DFT results

Formula  Symmetry  Method  Cell volume per atom [Å3/atom]
rhombohedral copper nickel sulfide (Cu₂Ni₃S₄)  R3m, #160  r2SCAN+rVV10  14
rhombohedral scandium indium nitride (Sc₃InN₄)  R-3m, #166  r2SCAN  12